{"compound": "Cl1 Mn1 O4 Tc1", "space_group": "C2/m, No. 12", "method": "r2SCAN+U", "TCW [K]": -57}
{"compound": "SrFeN2", "space_group": "P-1", "method": "hybrid DFT (HSE06)", "theoretical direct gap Eg^dir [eV]": 1.10}
{"compound": "Al1 Ga2 Pd8", "space_group": "Immm, No. 71", "method": "DFT (r2SCAN)", "atomic volume [A^3/atom]": 14.9}
{"compound": "NbIr2Te6", "space_group": "C2/m", "method": "r2SCAN+rVV10", "reflectivity for light of wavelength 450 nm [%]": 45, "reflectivity for light of wavelength 550 nm [%]": 44, "reflectivity for light of wavelength 633 nm [%]": 45, "reflectivity for light of wavelength 650 nm [%]": 45}
{"compound": "Mo3 Nb1 W1", "space_group": "C2/m, No. 12", "method": "DFT (r2SCAN)", "single-crystal elastic constant C46 [GPa]": -3.2}
{"compound": "Ir5 Pd1 Sc6", "space_group": "Cmmm, No. 65", "method": "DFT (r2SCAN)", "ρλ product along the least favorable axis [×10⁻¹⁶ Ω m²]": 33.3, "transport spin polarisation [%]": 9}
{"compound": "Na2TlCeBr6", "space_group": "R3", "method": "r2SCAN+U", "magnetic polarization J [T]": 0.034}
{"compound": "F3 Mo1 O1", "space_group": "Cm, No. 8", "method": "hybrid DFT (HSE06)", "magnitude of the largest Mo magnetic moment within atomic spheres [μB]": 0.92}
{"compound": "Hf2 S3", "space_group": "Cc, No. 9", "method": "DFT (r2SCAN)", "single-crystal elastic constant C44 [GPa]": 63.7, "single-crystal elastic constant C55 [GPa]": 62.5, "single-crystal elastic constant C66 [GPa]": 56.7, "single-crystal elastic constant C15 [GPa]": -1.0, "single-crystal elastic constant C25 [GPa]": -1.2, "single-crystal elastic constant C35 [GPa]": -1.3}
{"compound": "double perovskite Gd₂MgIrO₆", "method": "DFT (r2SCAN)", "magnetic polarization J [T]": 1.29}
{"compound": "C1 Te3 Ti3", "space_group": "P2₁/m, No. 11", "method": "DFT (r2SCAN)", "real part of the dielectric constant at a wavelength of 633 nm": 4.7, "ε2 at 633 nm": 13}
{"compound": "Al2 Ga1 Sc1", "space_group": "P4/mmm, No. 123", "method": "DFT (r2SCAN)", "magnitude of CQ(Ga) [MHz]": 24.3, "Ga NQR frequency ν_NQR (highest line) [MHz]": 12.1, "electric field gradient Vzz at Al [×10²¹ V/m²]": 2.00, "ηQ(Al)": 0.59, "magnitude of CQ(Al) [MHz]": 7.08, "Al NQR frequency ν_NQR (highest line) [MHz]": 2.01}